We ran hybrid DFT (HSE06) on RuZnCd5 (Immm) and found that its volume is 20 Å³/atom. We ran PET-MAD-S 1.6 (machine-learned potential) on Ra2BiSb3O12 (C2) and found that its volume is 17 Å³/atom.